Relaxed structures from a DFT study of the reaction SiH3N(CH3)2* → N(CH3)2* + SiH3* on Si-terminated C54-TiSi2(111) precovered with 4.4 CH3CH(CH3)O per nm²

They can include metastable forms and reference structures, such as a clean host or a free molecule. Learned potentials proposed many of the starting structures, and made any amorphous part.

A slab (C18H42O6Si48Ti24), relaxed in rev-vdW-DF2 with the first 30 atoms held:
138
Lattice="11.8869 0 0 -3.2621 11.4608 0 0 0 25" pbc="T T F"
Si 0.07 2.651 6
Si 6.014 2.651 6
Si 2.945 6.471 6
Si 8.889 6.471 6
Si -0.123 10.292 6
Si 5.82 10.292 6
Si 3.042 1.896 6.934
Si 8.986 1.896 6.934
Si -0.026 5.716 6.934
Si 5.917 5.716 6.934
Si 2.849 9.536 6.934
Si 8.792 9.536 6.934
Ti 5.072 0.384 7.256
Ti 11.016 0.384 7.256
Ti 2.004 4.204 7.256
Ti 7.947 4.204 7.256
Ti -1.065 8.024 7.256
Ti 4.879 8.024 7.256
Ti -0.968 3.448 8.19
Ti 4.975 3.448 8.19
Ti 1.907 7.269 8.19
Ti 7.85 7.269 8.19
Ti -1.162 11.089 8.19
Ti 4.782 11.089 8.19
Si 1.062 1.936 8.512
Si 7.005 1.936 8.512
Si 3.937 5.757 8.512
Si 9.88 5.757 8.512
Si 0.868 9.577 8.512
Si 6.812 9.577 8.512
Si 3.998 1.212 9.442
Si 3.802 8.849 9.441
Si 9.945 1.192 9.453
Si 0.923 5.032 9.458
Si 6.871 5.018 9.457
Si -2.131 8.836 9.457
Si 8.872 3.437 9.717
Si 2.93 3.465 9.741
Si -0.132 7.286 9.716
Si 5.805 7.262 9.712
Si 8.673 11.076 9.705
Si 2.721 11.1 9.759
Si 5.886 2.7 10.584
Si -0.046 2.761 10.569
Si 2.824 6.502 10.558
Si 8.756 6.518 10.565
Si 5.691 10.324 10.559
Si -0.185 10.354 10.658
Ti 1.978 1.204 11.048
Ti -1.101 5.041 11.128
Ti 4.87 5.016 11.131
Ti 1.837 8.801 11.107
Ti 7.738 8.803 11.095
Ti 7.95 1.188 11.16
Ti 10.923 0.357 11.898
Ti 7.858 4.222 11.882
Ti -1.145 8.029 11.898
Ti 4.755 8.038 11.873
Ti 4.873 0.353 12.043
Ti 1.896 4.209 11.977
Si -2.182 10.308 12.102
Si 9.898 2.726 12.194
Si 4.02 2.751 12.245
Si 0.922 6.53 12.212
Si 6.809 6.538 12.228
Si 3.672 10.341 12.214
Si 0.394 2.219 12.876
Si 6.009 10.178 12.928
Si 6.352 2.389 13.091
Si 3.251 6.242 13.055
Si 9.096 6.36 13.119
Si 0.402 9.43 13.456
O 0.59 11.141 13.797
O 0.965 3.426 13.955
H 2.792 1.351 14.339
H -0.936 4.054 14.561
H 8.45 8.919 14.607
H -2.118 10.982 14.63
O 6.665 2.192 14.732
H 8.72 2.517 14.663
H 5.447 5.362 14.677
O 3.518 6.152 14.711
H 0.464 6.033 14.83
O 9.033 6.242 14.803
H 3.51 9.141 14.847
C 3.124 0.434 14.861
O 0.759 8.715 14.898
C 0.059 3.91 15.026
H 3.724 3.584 15.18
H 8.279 0.161 15.338
C 7.933 2.301 15.416
C 4.625 5.537 15.401
C -1.341 11.137 15.391
H -1.502 7.652 15.514
H 4.996 1.248 15.622
C 0.561 5.224 15.568
C 8.378 8.453 15.6
H -0.373 1.875 15.668
C 9.361 7.297 15.74
H 7.35 8.088 15.735
H 2.682 10.459 15.711
H 2.094 7.458 15.789
C 2.961 9.4 15.764
H -1.047 10.163 15.805
H 7.653 4.399 15.886
H 1.614 5.148 15.864
C 1.754 8.494 15.925
C 4.065 0.802 15.99
C 4.169 4.205 15.972
H 5.38 7.463 16.042
C 8.239 0.969 16.083
C -0.009 2.826 16.089
H 1.477 0.27 16.204
C 7.865 3.453 16.404
H 5.02 3.658 16.395
H -0.037 5.5 16.448
H 8.576 9.225 16.36
H 0.986 2.664 16.531
C 5.095 6.497 16.481
H 9.214 1.014 16.595
H 3.561 1.54 16.633
H 3.648 9.264 16.614
H 1.035 11.387 16.608
H 7.466 0.726 16.829
H 3.419 4.361 16.765
H -0.699 3.132 16.89
H 8.829 3.564 16.922
H 5.963 6.08 17.014
C 9.316 6.71 17.143
H 7.089 3.263 17.163
H 9.963 5.827 17.231
H 4.288 6.67 17.212
H 0.21 7.927 17.337
C 1.08 8.596 17.288
H 8.29 6.406 17.4
H 0.743 9.618 17.514
H 9.646 7.46 17.878
H 1.791 8.291 18.072
